First-principles data

Calculations on CsLuC2O6 in C2/c with SevenNet-0 (machine-learned potential) yield a Hill-averaged shear modulus G_H of 13.62 GPa, a VRH-averaged elastic modulus E of 36.49 GPa, a ν_H of 0.340, a longitudinal sound speed in the polycrystalline material of 3.560 km/s, a polycrystalline shear wave velocity of 1.753 km/s and a Debye temperature from elastic constants of 232.4 K.
With GGA-PBEsol, we obtain for lanthanum diantimonide in Cmce a longest Sb–neighbour distance in the first coordination sphere of 3.462 Å.
Calculations on TiNbCN in Cm with PET-MAD-S 1.6 (machine-learned potential) yield a formation energy of -1.26 eV/atom.
Calculations on CaSnTi2O6 in P4/mmm with revTPSS yield a hole effective mass m_h* harmonically averaged over directions of 0.790 m0.
Calculations on a 2D form of Bi3P4 with PBEsol+D3(BJ) yield a calculated band gap of 0.00 eV.
Calculations on MgSnO2 in Imma with r2SCAN0 yield a calculated band gap of 3.29 eV.
With rev-vdW-DF2, we obtain for GeBiSbTe4 in R3m (+0.8% biaxial strain in the (0001) plane) a near-Fermi-level density of states (DOS, window half-width ≈ 0.2 eV) of 0.174 states/eV per atom.
With PET-MAD-S 1.6 (machine-learned potential), we obtain for Hg2MgZn3Se6 in Cm a Hill-averaged shear modulus G_H of 20.98 GPa, a VRH-averaged elastic modulus E of 55.58 GPa, an ω_max(Γ) of the simulation cell of 301.2 cm-1 and an energy difference ΔE with respect to the P1 arrangement having 50% dissimilar-atom pairs of -0.255 meV per atom.
With r2SCAN meta-GGA, we obtain for monoclinic lanthanum tantalate (+1% uniaxial strain along [010], other dimensions held) a hole effective mass m_h* harmonically averaged over directions of 2.079 m0, a strain energy of 0.993 meV per atom and a uniaxial stress σ (positive in tension) of 2.779 GPa.
Calculations on SnSi3 in R3m (on the lattice of GeSi3) with GGA-PBE yield a total density of states (TDOS) at E_F of 0.026 states/eV per atom.
With GGA-PBEsol, we obtain for Sc3In2Al3N8 in Cm (Cm order with 67% unlike pairs) an average volume per atom of 10.8 Å3/atom.
Calculations on PbCdTe2 in Cm with GGA-PBEsol yield an average volume per atom of 30.0 Å3/atom.